According to r2SCAN, LiScZrO<sub>4</sub> (lithium scandium zirconium oxide) [Pmc2<sub>1</sub>, #26] has a cell volume per atom of 11.9 Å3/atom. According to r2SCAN+U, K<sub>2</sub>CoGeO<sub>4</sub> [I-4, #82] has a formation energy of -1.84 eV per atom.